Simulation summary

DFT (PBE) predicts that MgAgP2 (space group P-6m2) (at 6 GPa) has an average DOS within approximately ±0.2 eV of the Fermi level of 0.375 states/eV per atom and a Fermi velocity averaged over the Fermi surface of 7.713 10⁵ m/s.
DFT-LDA gives orthorhombic ordered NiGe0.5Si0.5 (space group Pmn21) (lattice fixed to that of Pd2GeSi) (remark: doubtful) an average DOS within approximately ±0.2 eV of the Fermi level of 0.385 states/eV per atom.
r2SCAN+rVV10 gives L12 Pt3Ga an average DOS within approximately ±0.2 eV of the Fermi level of 0.610 states/eV per atom and a Fermi velocity averaged over the Fermi surface of 3.679 10⁵ m/s.
RPBE predicts that omega-tantalum metal has an average DOS within approximately ±0.2 eV of the Fermi level of 1.051 states/eV per atom and a Fermi velocity averaged over the Fermi surface of 4.458 10⁵ m/s.
DFT (PBE) gives rhombohedral Ta2NbWC3 (space group R3m) (under an applied pressure of 10 GPa) an average DOS within approximately ±0.2 eV of the Fermi level of 0.217 states/eV per atom.
DFT (PBEsol) gives orthorhombic CoCu2Al3 (space group Fmm2) an average DOS within approximately ±0.2 eV of the Fermi level of 0.498 states/eV per atom.
DFT (PBE) gives monoclinic SrZrNi4P4 (space group C2/m) (under an applied pressure of 9 GPa) an average DOS within approximately ±0.2 eV of the Fermi level of 0.311 states/eV per atom.
r2SCAN+rVV10 gives monoclinic AgCuPdSn (space group Pm) an average DOS within approximately ±0.2 eV of the Fermi level of 0.331 states/eV per atom.